Within DFT (r2SCAN), Fr2WOCl5 (I4mm, no. 107) is found to have a mean density of states in a window of roughly ±0.2 eV centred on EF of 0.517 states/eV per atom. TaAu2 (P6_3/mmc, no. 194) was studied in WC, where its mean density of states in a window of roughly ±0.2 eV centred on EF equals 0.644 states/eV per atom. Within hybrid DFT (HSE06), KRbAuBr3F (Pm, no. 6) is found to have a mean density of states in a window of roughly ±0.2 eV centred on EF of 0.387 states/eV per atom, a Hill-averaged shear modulus GH of 6.04 GPa, a Hill Young's modulus EH of 15.60 GPa, a VRH Poisson's ratio of 0.291, a longitudinal wave speed cL in a polycrystal of 2.159 km s⁻¹ and a polycrystalline transverse sound velocity of 1.172 km s⁻¹. Within WC, TiRh2Ni (P4/mmm, no. 123) is found to have a mean density of states in a window of roughly ±0.2 eV centred on EF of 0.923 states/eV per atom and an average vF of 3.347 10⁵ m/s.